Calculations on a substitutional Ge impurity at the Si site (Ge_{Si}) (4-fold site) in CoNiSi4 (space group R-3m) (1 out of 16) with PBEsol yield a density of states within about 0.4 eV of the Fermi level of 0.202 states/eV per atom. Calculations on the (100) surface of Hf4TiC5 (space group C2/m) (13.9 Å film) with PBEsol yield a mean distance to the nearest neighbour of 2.185 Å, a distance between the film's outermost nuclei of 12.73 Å and a shortest distance between two atoms of 1.989 Å. Calculations on Zr6CN3 (space group R3) with PBE yield a lattice constant a of 5.681 Å and a lattice constant c of 15.83 Å. Calculations on ordered Ba0.5Sr0.5O (110) (space group P4/mmm) (t_film = 10.7 Å) with PBEsol yield an electron affinity of 1.04 eV. Calculations on F substituting for O (next to 3 Mg and 1 Ti) in Mg2TiO4 (space group P4122) (1 in 16) with LDA yield a calculated widest gap near the Fermi level of 3.358 eV and a calculated gap between filled and empty levels of 0.090 eV. With r2SCAN, we obtain for ordered SnSi1.5Ge1.5C (11-20) (space group R3m) (t_film = 5.6 Å) (remark: doubtful: it includes the strain energy of another functional's geometry) a surface energy of 0.63 J/m². Calculations on ZrTe2 (space group C2/m) with LDA yield a density of states within about 0.4 eV of the Fermi level of 0.355 states/eV per atom. Calculations on GaSc3N4 (space group Pm) with PBE yield a formation energy of -1.38 eV per atom.